Computed values

Calculations on Cd_Mg (site 4 of 7) in Mg14YSn (Amm2, orthorhombic) (1 in every 42 substituted) with HSE06 yield an energy of substitution of -0.33 eV.
Calculations on Hg_In (5-fold site) in Sr3In7Ga4 (P-1, triclinic) (1 in every 14 substituted) with PET-MAD-S 1.6 (machine-learned potential) yield an energy of substitution of -0.01 eV.
Calculations on Ag_Pd (next to 2 Mg, 4 Mn and 6 Pd) in MgMn2Pd5 (C2/m, monoclinic) (1 in every 20 substituted) with PBEsol (remark: doubtful: it relaxed to a cell whose proportions differ from the given one's by over 8%) yield an energy of substitution of 0.67 eV.
With OFR2, we obtain for As_Te (next to 2 Hg and 2 Zn) in HgZn3Te4 (Pmm2, orthorhombic) (1 in every 16 substituted) (remark: doubtful: it includes the strain energy of another functional's geometry) an energy of substitution of 0.88 eV.
Calculations on Ru_Nb in Nb2C (P-3m1, trigonal) (1 in every 18 substituted) with SevenNet-l3i5 (machine-learned potential) yield an energy of substitution of 0.99 eV.
Calculations on I substituting for Te (site 1 of 2) in Cd3Hg3S4Te2 (P3m1) (1 in 6) with TM (remark: doubtful: it includes the strain energy of another functional's geometry) yield an energy of substitution of -0.19 eV.
Calculations on Si substituting for Al (next to 8 Al, 1 Mo, 1 Ti and 2 W) in TiWMoAl9 (Fmm2) (1 in 27) with PET-MAD-S 1.6 (machine-learned potential) yield an energy of substitution of 0.51 eV.
With PBEsol, we obtain for Cr substituting for Ti in gamma-TiAl (P4/mmm) (1 in 16) an energy of substitution of 1.04 eV.
Calculations on P_As (next to 1 As and 3 Pd) in IrPd3As8 (R-3, rhombohedral) (1 in every 16 substituted) with HSE06 yield an energy of substitution of 0.03 eV.
With PBEsol, we obtain for Al substituting for Zn in Cs4CdZnPb2 (C2/m) (1 in 4) an energy of substitution of 0.38 eV.
With r2SCAN, we obtain for In_Ti in L12 TiIr3 (1 in every 8 substituted) an energy of substitution of 3.33 eV.
Calculations on Sn substituting for Ge in La2Ir4GeAs3 (P-4m2) (1 in 4) with HSE06 yield an energy of substitution of 1.03 eV.
Calculations on Se_As in MgSiPAs (I2_12_12_1, orthorhombic) (1 in every 10 substituted) with vdW-DF-cx (remark: doubtful: it includes the strain energy of another functional's geometry) yield an energy of substitution of 0.30 eV.
With PBEsol, we obtain for Sn_Ga (12-fold site) in Zr3IrGa5 (P31m, trigonal) (1 in every 15 substituted) an energy of substitution of 0.85 eV.
Calculations on Lu_Mo in tetragonal MoGe2 (1 in every 9 substituted) with HSE06 (remark: doubtful: it includes the strain energy of another functional's geometry) yield an energy of substitution of 0.87 eV.
Calculations on C_N (6-fold site) in Ca3Ta3WN8 (R-3m, rhombohedral) (1 in every 16 substituted) with PBEsol yield an energy of substitution of 2.32 eV.
Calculations on Se_P in HfTiAsP (P6_3mc, hexagonal) (1 in every 8 substituted) with r2SCAN yield an energy of substitution of 0.66 eV.
Calculations on P_N (site 1 of 3) in SrMg2CrN4 (Pmn2_1, orthorhombic) (1 in every 16 substituted) with r²SCAN+rVV10 yield an energy of substitution of 1.22 eV.
With r2SCAN, we obtain for Au_Co in CoNiCuSi (F-43m, cubic) (1 in every 8 substituted) (remark: doubtful) an energy of substitution of 1.08 eV.
Calculations on Cu_In (site 2 of 2) in ε-InSe (1 in every 16 substituted) with r2SCAN (remark: doubtful: it includes the strain energy of another functional's geometry) yield an energy of substitution of 1.79 eV.
Calculations on Fe_Sn in Ca6SnO8 (Fm-3m, cubic) (1 in every 4 substituted) with SCAN+rVV10 (remark: doubtful: it includes the strain energy of another functional's geometry) yield an energy of substitution of 1.93 eV.
With HSE06, we obtain for Si_Al in AgAlSe2 (P4_2/m, tetragonal) (1 in every 8 substituted) (remark: doubtful: it includes the strain energy of another functional's geometry) an energy of substitution of 2.97 eV.
With vdW-DF2, we obtain for Se substituting for P in Sc8P3S4O (R-3m) (1 in 6) (remark: doubtful: it includes the strain energy of another functional's geometry) an energy of substitution of 0.35 eV.
Calculations on Ge_Ga in Au3Ag3Ga (P6_3/m, hexagonal) (1 in every 4 substituted) with BEEF-vdW (remark: doubtful) yield an energy of substitution of 0.47 eV.